compound  system  theory  average bond distance between V and the carboxyl O of the ligand [Å]  mean V–OH bond distance [Å]  average vanadium–water bond length [Å]  H-bond count with outer waters (solute as donor)  n_HB accepted from outer-shell waters
[V(C2H5NO2)(OH)(H2O)4]2+ (solvent: water)  octahedral, triplet, ligand bound by 1 carboxyl O, protonated at amine N; ligand, in any protonation state: glycinate  B3LYP-D4/C-PCM with 12 explicit outer waters  2.008  1.872  2.071  10  2